MACE-MPA-0 (machine-learned potential) gives ZrW4Ti3Si8 (Pm) (-1.5% uniaxial strain along [100]) (remark: doubtful: it relaxed to a cell whose proportions differ from the given one's by over 8%) a mean atomic volume of 14.6 Å^3/atom.
DFT (LDA) gives NiAs-type NiBi (under uniaxial strain of +2% in the [0001] direction) a lowest Γ-point phonon frequency excluding acoustic modes (imaginary reported as negative) of 97.61 1/cm.
WC gives ZrBeSi (P6_3/mmc) (+0.75% equibiaxial strain in (10-10)) a mean atomic volume of 14.5 Å^3/atom.
DFT-PBE predicts that PbGe2Si7 (R3m) has a mean atomic volume of 22.9 Å^3/atom.